Calculated properties

pristine Rh(111), ordered monolayer of the alcohol C10H5F17O (R-OH → RO* + ½ H2, R = 1H,1H,2H,2H-perfluorodecyl), 2-molecule cell, 3.22 molecules/nm²
functional: rev-vdW-DF2
remark: this kind of calculation missed its lab check; such changes were mostly too negative
WF shift vs. uncoated substrate: -0.10 eV

an intermediate of the gas-phase ligand exchange IrCl3 + SiH2Cl2 → IrHCl2 + SiHCl3, triplet, whose only reacting bonds are the old Ir-Cl and the new Ir-H
functional: ωB97X-D3(BJ)
r(Ir–Cl) of the scissile bond: 2.22 Å
Ir-Cl MBO (bond broken on reaction): 1.01
r(Si–H) of the scissile bond: 1.97 Å
Si-H MBO (bond broken on reaction): 0.27
separation of the iridium and hydrogen atoms between which the reaction forms a bond: 1.61 Å
Mayer bond order (MBO) of the Ir–H bond created during the reaction: 0.64

Ta2AlC [P63/mmc], Cd migration by the vacancy mechanism, on Al's site, paired with a vacancy of Al
functional: RPBE on r2SCAN geometries
remark: not checked against measurements
solute–vacancy binding enthalpy at 0 K (positive when the pair is bound): -0.02 eV

reaction Ir(Me-amd)(CO)2* → Ir(Me-amd)(CO)* + CO* on Ir(111) precovered with 11.2 Al per nm², 1.61 nm² cell, Me-amd: N,N'-dimethylacetamidinate
functional: optB88-vdW//rev-vdW-DF2
remark: the same calculation in rev-vdW-DF2 missed its lab check on clean surfaces' barriers; the barrier may be far too high, as the path may not begin at the reactant's lowest pose; the surface itself rearranges; the search may have missed a lower arrangement of the layer; it binds differently on the clean surface
difference in gas-referenced transition-state energy between the covered and clean surfaces (covered − clean): 0.69 eV